First-principles data

r²SCAN predicts that a dilute F impurity in Ti₂NbC₃ (titanium niobium carbide) [Pnma] has an enthalpy of solution of F substituting for C of -4.28 eV, a C-site substitutional solution enthalpy of F at solute saturation of 0.16 eV and a volume change per F atom substituting for C of 3.7 Å³.
r²SCAN predicts that a dilute F impurity in hexagonal WC has an enthalpy of solution of F substituting for C of 0.17 eV, a C-site substitutional solution enthalpy of F at solute saturation of 3.54 eV and a volume change per F atom substituting for C of 2.7 Å³.
GGA-PBEsol gives a dilute F impurity in ZrNb₅C₅ (zirconium niobium carbide) [C2/m] an enthalpy of solution of F substituting for C of -3.48 eV, a C-site substitutional solution enthalpy of F at solute saturation of 1.03 eV and a volume change per F atom substituting for C of 3.6 Å³.
GGA-PBEsol predicts that a dilute F solute in ZrAl4C4 [P-3m1] has an enthalpy of solution of F substituting for C of -4.20 eV, a C-site substitutional solution enthalpy of F at solute saturation of 0.49 eV and a volume change per F atom substituting for C of 3.1 Å³.